First-principles data

- amorphous In-Ga oxide (In:Ga = 3:1), interstitial H (charge +1): r2SCAN meta-GGA (remark: not checked against measurements; a learned potential made the glass; without the cell's charged background, about 0.2 eV higher per unit of positive charge; with the core hole its sign may differ; some sites aren't minima in HSE06; some sites include a lasting rearrangement of the glass) initial-state O 1s binding-energy shift (averaged over the O other than a hydroxyl's within 4 Å of the defect, relative to the same atoms without it, mean over 33 sites) 0.09 eV, initial-state O 1s binding-energy shift (averaged over the O other than a hydroxyl's within 4 Å of the defect, relative to the same atoms without it, lowest of 33 sites) -0.03 eV, initial-state O 1s binding-energy shift (averaged over the O other than a hydroxyl's within 4 Å of the defect, relative to the same atoms without it, highest of 33 sites) 0.23 eV
- NbAl3 in I4/mmm, No. 139, P_i migration, highest-D direction, (001) in-plane: r2SCAN+rVV10 + harmonic transition-state theory on rescaled r2SCAN geometries and vibrations (remark: not checked against measurements; most of the impurity would be trapped at vacancies, so a measured diffusivity would be lower) log10 of the diffusivity in m²/s (100 °C) -16.1, log10 of the diffusivity in m²/s (400 °C) -11.8, log10 of the diffusivity in m²/s (800 °C) -9.8, activation energy of diffusion (Arrhenius slope at 400 °C) 0.73 eV, log10 of the diffusion prefactor D0 in m²/s (400 °C) -6.4
- Si(100)-(2×1) surface with every surface dimer terminated by one Cl per atom, etch step (*Si)2(*SiCl)SiCl + H(g) → (*Si)(*SiCl)SiHCl + *Si• (H• breaking the Si-Si back bond), 1.18 nm^2 surface supercell: transition-state theory on HSE06-D3(BJ)//r2SCAN+rVV10 with a ωB97M-V cluster correction (remark: r2SCAN+rVV10 missed its lab check on barriers; semilocal DFT tends to lower or remove radicals' barriers; the saddle may be that of another motion) log10 of the rate of crossing the barrier in s⁻¹ (from the gas at 1 Torr, per free site, 25 °C) 4.1, log10 of the rate of crossing the barrier in s⁻¹ (from the gas at 1 Torr, per free site, 250 °C) 4.7, log10 of the rate of crossing the barrier in s⁻¹ (from the gas at 1 Torr, per free site, 600 °C) 5.0
- Si40C44H60 model of a-SiC:H at 42 at% H, one NO molecule, TS geometry at one supercell's bottleneck, centred 1.84 Å from the nearest atom of the empty host, with a closest N–H contact of 1.84 Å: r2SCAN+rVV10 (remark: the glass is a bond-switching model; the search can miss sites where the gas takes an electron or reacts; for the intact gas, which may also react with the glass) Bader charge of the molecule -0.21 e, share of the free molecule's spin that stays on it 0.94, bond length in the molecule 1.182 Å, largest displacement of an atom of the glass 0.90 Å, strain energy of the glass 0.58 eV
- SiO2 (amorphous, surface OH: 4.1 nm⁻²), gain peak (mostly the O-C stretch of CH3 bonded to O) in the infrared difference spectrum (after less before, reacting groups only, field normal to the surface, 20 cm-1 line width) of the step O-H* + SiMe3(OMe) → O-SiMe2(OMe)* + CH4, supercell cross-section 1.5 nm²: r2SCAN+rVV10 (remark: such values missed their lab check in r2SCAN+rVV10; one small patch, and a learned potential made the glass; the product may have lower forms) harmonic wavenumber 1057 cm-1
- HF/H3PO4-driven aqueous cleavage of the Si-O bond in the SiO_xN_y model cluster Si(NH2)2(OH)-OSiH3, associative reaction path, 1 M etchant as a preformed complex, 3 added explicit waters: ωB97M-V/SMD//B3LYP-D4 (remark: this method missed its lab check) Gibbs energy of the reactant complex relative to the separated reactants (25 °C) -0.9 kJ/mol, Gibbs energy of the first intermediate relative to the separated reactants (adduct, 25 °C) -49.0 kJ/mol, Gibbs energy of the second transition state relative to the separated reactants (H transfer, 25 °C) -45.8 kJ/mol, Gibbs energy of the second intermediate relative to the separated reactants (adduct, 25 °C) -81.2 kJ/mol, Gibbs energy of the third transition state relative to the separated reactants (Si-O forms, 25 °C) -41.6 kJ/mol, Gibbs energy of the third intermediate relative to the separated reactants (adduct, 25 °C) -75.7 kJ/mol
- bare Au(111), ordered monolayer of C6H6O (R-OH → RO* + ½ H2, R = phenyl), 3.43 molecules per nm², 1 per cell: rev-vdW-DF2 (remark: not checked against measurements; without the herringbone reconstruction) reaction energy per molecule (from the uncoated surface and the gas, negative if favourable) 0.41 eV, reaction energy per area (from the uncoated surface and the gas, negative if favourable) 1.4 eV/nm², work function of the uncoated surface 5.47 eV
- a-InZnO (In:Zn = 1:2), In atom (with a share of the trapped electrons; neighbours O at 2.10, 2.14 and 2.15 Å; nearest metal Zn at 2.64 Å; 2.72 Å from the defect) at interstitial H (charge -1; as a hydroxyl; nearest metals Zn at 2.2 Å, Zn at 2.4 Å, Zn at 2.5 Å, In at 2.7 Å and In at 2.7 Å): r2SCAN meta-GGA (remark: such values missed their lab check, which had only other elements; a learned potential made the glass; metals trap two of the electrons, and in HSE06 such forms are almost never as stable as charge +1; includes a lasting rearrangement of the glass) quadrupole coupling C_Q of ¹¹⁵In -183 MHz, field-gradient asymmetry η 0.39
- H-adsorbed Rh(100) (θ = 0.9 H/nm², initially adsorbate-free surface), 1.15 nm^2 surface supercell: RPBE//r2SCAN+rVV10 (remark: r2SCAN+rVV10 missed its lab check on level shifts) work function 4.96 eV, change in work function from the unmodified surface 0.04 eV
- W in Pm-3n, No. 223, Rh in an interstitial position (Rh_i): r2SCAN meta-GGA Bader charge of Rh -1.19 e, magnetic moment of Rh 0 μB, relaxation volume 21.3 Å³, shortest Rh-W distance 2.31 Å
- Sn_In near the a-HfO2/a-In3GaZn2O8 interface, 0.9 Å into the amorphous In3GaZn2O8 from interface 2, at a site bonded to 6 O, Fermi level at the VBM of amorphous In3GaZn2O8, against grey Sn and tetragonal In: HISS (remark: one site in one model; a hybrid's energy for a metal is a doubtful reference; not checked against measurements) formation energy (charge +1) -2.50 eV
- monoclinic HfO2 in P21/c, S on O's site next to Ta on Hf's site, charge 0, spin 1/2, on the O site with 3 Hf at a mean 2.08 Å, about C1 symmetry, nucleus: Hf with 7 O at 2.04 to 2.23 Å, 3.49 Å from the atom with the most spin: r2SCAN on HSE06 geometries net spin on the atom (in its Voronoi cell) 0.007 electrons
- α-Al2O3, Ni incorporated on the Al sublattice (NiAl), charge -1, spin 1, about C3 symmetry, nucleus: Al with 6 O at 1.86 to 1.98 Å, 3.49 Å from the atom with the most spin, mean of 3 alike: DD-PBE0 on HSE06 geometries quadrupole coupling eQVzz/h of ²⁷Al -4.11 MHz, net spin on the atom (in its Voronoi cell) 0.001 electrons
- P-doped ZnTe (F-43m, 2.8×10²⁰ cm⁻³, 1.56% of Te sites substituted), periodic doping, neutral charge state, lattice vectors held at pristine r2SCAN+rVV10 values, SOC off: TASK on r2SCAN geometries (remark: not checked against measurements) number of free holes per dopant 1
- transition state of the gas-phase ligand exchange Al(CH3)2Cl + Si(CH3)3(N(CH3)2) → Al(N(CH3)2)(CH3)Cl + Si(CH3)4, singlet PES: ωB97X-D3(BJ) Al-C distance (breaking bond) 2.08 Å, Al-C Mayer bond order (breaking bond) 0.63, Si-N distance (breaking bond) 2.08 Å, Si-N Mayer bond order (breaking bond) 0.55, Al-N distance (forming bond) 1.89 Å, Al-N Mayer bond order (forming bond) 0.71
- single aluminum vacancy near the interface of fully strained Al0.25Ga0.75N on (0001)-oriented GaN, 4.2 Å into Al0.25Ga0.75N from interface 1, Ga-face (0001) GaN against Al0.25Ga0.75N, site bonded to 4 N: TASK (remark: one site in one model; one charge is only metastable; the defect moves or rebonds away from this site; the same calculation in HSE06 missed its lab check) transition level above valence band of GaN (+4/+3) -0.45 eV, transition level above valence band of GaN (+2/0) -0.08 eV
- 3C-SiC, Mg incorporated on the C sublattice (MgC), charge state +1, 1 unpaired electron, off-center Mg, resembling a vacancy-interstitial pair, phonon-carrier scattering neglected: HSE06 (partly with r2SCAN force constants) + T-matrix and Boltzmann transport (remark: the same calculation in r2SCAN missed its lab check on dopants that give free carriers; the defect's scattering is probably a little low; leaves out scattering by the defect's spin or reorientation; may not be converged in the phonon mesh; rough, as it's largely extrapolated to long waves; rough, as its electronic state depends on the k-points) lattice thermal conductivity at 300 K (1e21 defects/cm³) 53.3 W/(m K)
- wurtzite AlN, N-Si pair (N_i–Si_Al), charge -1, spin 1/2, about C1 symmetry, nucleus: Al with 4 N at 1.89 to 1.91 Å, 2.69 Å from the atom with the most spin: DD-PBE0 on HSE06 geometries (remark: this charge is never the stable one; the isotropic part lacks core polarization) isotropic ²⁷Al hyperfine coupling a -2.91 MHz, axial ²⁷Al hyperfine coupling b (A∥ = a + 2b) 6.89 MHz
- intermediate formed when MoOF4 undergoes gas-phase ligand exchange with BCl3 to yield MoOClF3 and BCl2F, 2S+1 = 1, both reactant-side and product-side bonds present: ωB97X-D3(BJ) B-F distance (bond that the reaction forms) 1.54 Å, B-F Mayer bond order (bond that the reaction forms) 0.65
- Ga2O3 in the amorphous state, Ga atom (with a share of the trapped electrons; neighbours O at 1.92, 2.01, 2.01 and 2.11 Å; nearest metal Ga at 2.46 Å; 3.34 Å from the defect) at interstitial H (charge -1; as a hydroxyl; nearest metals Ga at 2.5 Å, Ga at 2.6 Å, Ga at 3.1 Å, Ga at 3.1 Å and Ga at 3.2 Å): r2SCAN meta-GGA (remark: such values missed their lab check; a learned potential made the glass; metals trap two of the electrons; includes a lasting rearrangement of the glass) quadrupole coupling C_Q of ⁷¹Ga -13.9 MHz, field-gradient asymmetry η 0.68
- N vacancy plus F close to the interface between Al2O3 and the (0001) face of GaN, depth 4.1 Å in the GaN, Ga-polar (0001) face against Al2O3, interface 1: HISS (remark: one site in one model; not checked against measurements) passivation reaction energy (negative if exothermic) exchanging atoms with F2 molecules (Fermi level at mid-gap of GaN) -4.69 eV, passivation reaction energy (negative if exothermic) from HF, releasing 1/2 H2 (Fermi level at mid-gap of GaN) -1.65 eV
- 2H-MoTe2, vanadium incorporated on the Mo sublattice: r2SCAN+rVV10 with HSE06 band edges (remark: less sure for a partly filled d or f shell; this method missed its lab check) transition level above valence band (0/-1) 0.36 eV, transition level below conduction band (0/-1) 0.83 eV
- Cl-substituted monolayer MoS2 (8.6 Cl per nm² on S sites), recoil ejection of MoCl from the surface, single trajectory, E_recoil = 12.84 eV, MoCl with its bridging ligands kicked collectively along the outward normal, 3 Mo–S + 2 Mo–Cl + 2 Cl–Mo bonds to the surface, Mo depth 1.97 Å below the top atom, cell area 1.40 nm², 0 K, leaving fragment = kicked atoms + ligands still attached − any lost: r2SCAN molecular dynamics magnetic moment within the departing fragment's atomic spheres (at 13.7 fs) 0.00 μB, magnetic moment within the departing fragment's atomic spheres (at 27.91 fs) 1.69 μB, magnetic moment within the departing fragment's atomic spheres (at 47.71 fs) 2.55 μB, magnetic moment within the departing fragment's atomic spheres (at 68.32 fs) 2.64 μB, magnetic moment within the departing fragment's atomic spheres (at 92.84 fs) 2.45 μB, magnetic moment within the departing fragment's atomic spheres (at 117.77 fs) 2.53 μB
- baddeleyite (ZrO2), F-Cl pair (FO–ClO), charge +1, spin 1/2, on the O site with 3 Zr at a mean 2.09 Å and the O site with 3 Zr at a mean 2.09 Å, about C1 symmetry, nucleus: Zr with 7 O at 2.05 to 2.26 Å, 3.23 Å from the atom with the most spin: HSE06 hybrid DFT net spin on the atom (in its Voronoi cell) 0.045 electrons, net s spin on the atom (in its PAW sphere) 0.004 electrons, net d spin on the atom (in its PAW sphere) 0.035 electrons, net f spin on the atom (in its PAW sphere) 0.001 electrons
- H-passivated Si0.5Ge0.5(100)-2×1 surface with one H atom per dimer atom, band of the rock of CH3 bonded to C (mixed with the rock of CH2 bonded to C and N; one mode per cell) at the reacting site after the step Si-H* + Hf(NEtMe)4 → Si-Hf(NEtMe)3* + HNEtMe, supercell cross-section 1.2 nm²: r2SCAN+rVV10 (remark: one random arrangement of the alloy; the product may have lower forms) share of the named motion in the band 45 %
- Ru in P6_3/mmc, No. 194, Al_Ru-B_i pair, separated by 2.10 Å, 2 host atoms adjacent to both, 5 Ru around B, 96-site supercell: r2SCAN meta-GGA (remark: not checked against measurements; the interaction reaches far, so further shells and periodic images may matter; may not be converged with the k-mesh) binding energy (positive if they attract) -0.046 eV
- gaseous Co(acac)(C2H4), name: (acetylacetonato)(ethylene)cobalt: binary-encounter-Bethe (BEB) theory on Hartree-Fock orbitals with an ωB97M-V threshold (remark: not checked against measurements) total electron-impact ionization cross section at 8 eV 0.0680 Å², total electron-impact ionization cross section at 10 eV 0.467 Å², total electron-impact ionization cross section at 12 eV 1.18 Å², total electron-impact ionization cross section at 15 eV 2.66 Å², total electron-impact ionization cross section at 20 eV 6.38 Å², total electron-impact ionization cross section at 30 eV 12.7 Å²
- interphase-boundary diffusion of Mo along coincidence-matched Ru(0001)/N-terminated TiN(111), near-coincidence 16:13 cell, rotated through 13.9°, TiN layer under 0.3% and 0.3% in-plane strain: DFT (PBEsol) (remark: the same calculation in r2SCAN missed its lab check; an idealized interface) segregation energy from its most stable site in bulk Ru (negative if bound) -1.17 eV
- titanium-doped 4H-SiC (P6_3mc) containing 3.0×10²¹ cm⁻³ of substitutional Ti_C (6.25% of that sublattice), neutral dopant in a periodic supercell, quasi-cubic site with 4 Si neighbors, undoped r2SCAN lattice parameters, Cs site symmetry, without SOC: r2SCAN meta-GGA (remark: not checked against measurements; the structure may be peculiar to so small a cell; the conduction band edge is ill-defined) shift on doping of the fourth-lowest level into which the conduction band edge splits 0.736 eV, spectral weight of the fourth-lowest level into which the conduction band edge splits 7 %
- MoO2Br + GeH3Br abstraction channel of the gas-phase MoO2Br2 + GeH3 reaction: PW6B95-D3(BJ)//ωB97X-D3(BJ) (remark: the same calculation in ωB97M-V missed its lab check on transition metals' reaction enthalpies) reaction enthalpy at 298 K -1.5 kJ/mol
- BP in F-43m, No. 216, tensile loading in the [100] direction, uniaxial stress state: r2SCAN meta-GGA (remark: on a k-mesh that may miss the band edges; past the first instability in r2SCAN) calculated band gap (at 30% tensile strain) 0.00 eV, calculated band gap (at 32.5% tensile strain) 0.00 eV, calculated band gap (at 35% tensile strain) 0.00 eV, calculated band gap (at 37.5% tensile strain) 0.00 eV, calculated band gap (at 40% tensile strain) 0.00 eV
- lone V ad-atom on Cu(110): RPBE (remark: the same calculation in r2SCAN+rVV10 missed its lab check on metal adatoms; the adatom is metastable, as it's lower once it enters or rearranges the surface) adsorption energy from the free atom (negative if bound) -3.072 eV